r2SCAN gives cubic ordered KGe0.5Si0.5 (P23, cubic) a formation enthalpy of -0.21 eV/atom.

spin-polarised G0W0 from HSE06 gives rhombohedral CuLiMg3Ni3O8 (R-3m, rhombohedral) (start: HSE06) a separation between the conduction band edge and the lowest unoccupied d level in G₀W₀ starting from HSE06 of 0.00 eV.